DFT results

Compound	System	Functional	Remark	Result
gas-phase conversion of VCl4 to V(CH3O)Cl3 via protonolysis by CH3OH with release of HCl	-	PBE0-D3(BJ)//ωB97X-D3(BJ)	the same calculation in ωB97M-V missed its lab check on activation energies	activation enthalpy ΔH‡ at 298 K for the doublet pathway from isolated reactants 10.0 kJ mol⁻¹
gas-phase abstraction WH2Cp2 + CF3 → WHCp2 + CHF3	-	PBE0-D3(BJ)//ωB97X-D3(BJ)	the same calculation in ωB97M-V missed its lab check on activation energies; strong spin-orbit coupling is left out	activation enthalpy ΔH‡ at 298 K for the doublet pathway from isolated reactants -13.7 kJ mol⁻¹
the gas-phase silylation SiF4 + SiHCl3 → SiCl3SiF3 + HF	-	PBE0-D3(BJ)//ωB97X-D3(BJ)	not checked against measurements	activation enthalpy at 298 K relative to the separated reactants on the singlet surface 287.2 kJ mol⁻¹
gas-phase reaction Rh(C5H5)(C4H6) + HI → Rh(CH2CHCHCH2)I + C5H6	-	PW6B95-D3(BJ)//ωB97X-D3(BJ)	the same calculation in ωB97M-V missed its lab check on activation energies; the saddle lies below the separated products	activation enthalpy at 298 K relative to the separated reactants on the singlet surface 60.9 kJ mol⁻¹
gas-phase conversion of SiCl3CH3 to SiCl4 via protonolysis by HCl with release of CH4	-	PBE0-D3(BJ)//ωB97X-D3(BJ)	the same calculation in ωB97M-V missed its lab check on activation energies	activation enthalpy at 298 K relative to the separated reactants on the singlet surface 194.8 kJ mol⁻¹
vapor-phase conversion of SiH2I2 and SiCl(CH3)3 into SiHClI2 and SiH(CH3)3 by exchange of ligands	-	ωB97M-V//ωB97X-D3(BJ)	not checked against measurements	activation enthalpy at 298 K relative to the separated reactants on the singlet surface 172.5 kJ mol⁻¹
gas-phase conversion of MoI4 to Mo(CH3O)I3 via protonolysis by CH3OH with release of HI	-	PW6B95-D3(BJ)//ωB97X-D3(BJ)	the same calculation in ωB97M-V missed its lab check on activation energies	Δ‡H at 298 K (triplet PES, referenced to separated reactants) 31.8 kJ mol⁻¹
gas-phase reaction of Ir(hfac)(CO)2 with SiH4 to give IrH(SiH3)(hfac)(CO)2	hfac: hexafluoroacetylacetonate	r2SCAN-D4//ωB97X-D3(BJ)	the same calculation in ωB97M-V missed its lab check on activation energies	activation enthalpy at 298 K relative to the separated reactants on the singlet surface 45.2 kJ mol⁻¹
the gas-phase reaction Ru(cymene) + C6H5OH → RuH(OC6H5)(cymene)	second reactant: a molecular model of a phenolic hydroxyl; surface modeled: an oxidised carbon mask, or a resist; cymene: p-cymene	r2SCAN-D4//ωB97X-D3(BJ) (ωB97X-V for some structures)	not checked against measurements; another of the model's groups binds in the highest saddle, which may lie too low	Δ‡H at 298 K (triplet PES, referenced to separated reactants) -44.2 kJ mol⁻¹
the gas-phase protolysis Rh(Me-amd)(CO)2 + PH3 → Rh(PH2)(CO)2 + HMe-amd	HMe-amd: N,N'-dimethylacetamidine, Me-amd: N,N'-dimethylacetamidinate	r2SCAN-D4//ωB97X-D3(BJ)	the same calculation in ωB97M-V missed its lab check on activation energies; the saddle lies below the separated products	activation enthalpy at 298 K relative to the separated reactants on the singlet surface 22.2 kJ mol⁻¹
the gas-phase abstraction Ni(dmap)2 + CH3 → Ni(CH3N(CH3)CH2CH(CH2)O)(dmap) + CH4	dmap: 1-dimethylamino-2-propoxide	r2SCAN-D4//ωB97X-D3(BJ)	the same calculation in ωB97M-V missed its lab check on activation energies	activation enthalpy ΔH‡ at 298 K for the doublet pathway from isolated reactants 38.5 kJ mol⁻¹
gas-phase ligand exchange MoH2(EtCp)2 + Zn(C2H5)2 → MoH(C2H5)(EtCp)2 + ZnH(C2H5)	-	PBE0-D3(BJ)//ωB97X-D3(BJ)	not checked against measurements	activation enthalpy at 298 K relative to the separated reactants on the singlet surface 180.0 kJ mol⁻¹